When the etch step *AsH + HF(g) → F (on 2 Ga) + *AsH-H (HF splitting its H-F bond) on GaAs(100)-(2×2), ending in As dimers with one H each (1.28 nm^2 surface supercell) is calculated with r2SCAN+rVV10, the new arsenic–hydrogen bond length in the product is 1.52 Å.